[MACE-MPA-0 (machine-learned potential)] HfZrVSe6 [No. 146] (remark: doubtful: it includes the strain energy of another functional's geometry): energy of mixing from Zr2VSe6 and Hf2VSe6 in the R-3 structure = 1.286 meV/atom